Simulation summary

- beta-Ga2O3 in C2/m, No. 12, pair made of Al at the Ga position and an O vacancy: HSE (remark: Al_Ga–v_O(+2) has rearranged away from the named sites) trap level E_t − E_v (+2/0) 2.84 eV, trap depth E_c − E_t (+2/0) 1.34 eV